{"compound": "orthorhombic GaPt2Sr3", "space_group": "Pnma", "method": "r²SCAN", "heat of formation [eV/atom]": -0.80}